optB88-vdW//rev-vdW-DF2 gives the Mo(PF2)(PF3)* fragmentation step giving Mo(PF3)* + PF2* on an Mo(110) slab (remark: this method puts whole depositions too far uphill) a ΔrE for separately adsorbed species of 0.03 eV. r2SCAN+rVV10//rev-vdW-DF2 gives the reaction Ru(CH3NC(CH3)NCH2)* → Ru* + CH3NC(CH3)NCH2* on Ru(0001) (remark: this method puts whole depositions too far uphill) a ΔrE for separately adsorbed species of -0.18 eV. rev-vdW-DF2//r2SCAN+rVV10 gives the reaction O-H* + Hf(MeCp)2Me2 → O-Hf(MeCp)2Me* + CH4 (Hf(MeCp)2Me2 = dimethylbis(methylcyclopentadienyl)hafnium) at a full inhibitor layer of (dimethylamino)trimethylsilane (bound by SiMe3(NMe2) + H* → SiC3H9* + C2H7N; 2.8 per nm²) on OH-terminated amorphous SiO2 (4.1 OH nm⁻²) (1.45 nm² surface unit cell) (remark: not checked against measurements; a spectator ligand has slipped on or left its metal; one patch of a glass that a learned potential made; the slab has a lower form) a final-state energy with products adsorbed, relative to reactants at infinite separation of 1.16 eV and a ΔE, separated reactants → separated products of 0.72 eV. rev-vdW-DF2 predicts that the reaction NH3* → NH2* + H* on Rh(111) precovered with 4.0 Cl per nm² (1.01 nm² cell) (remark: not checked against measurements) has a ΔrE for separately adsorbed species of 0.45 eV.